Simulation summary

HISS run on O dangling bond (backed by two Hf) with F in place of the O near the interface of amorphous HfO2 on monolayer MoS2, 1.2 Å from interface 1 on the amorphous HfO2 side (remark: one site in one model; not checked against measurements) finished: passivation reaction energy (negative if exothermic) exchanging atoms with F2 molecules and O2 molecules (Fermi level at mid-gap of monolayer MoS2) = -3.23 eV